First-principles data

Calculations on Sc5Cu4Al (space group P4/mmm) with SG4 yield a volume of 17.2 Å³ per atom.

With rMS-RPBEl, we obtain for InAl4BP6 (space group Cm) a volume of 20.1 Å³ per atom.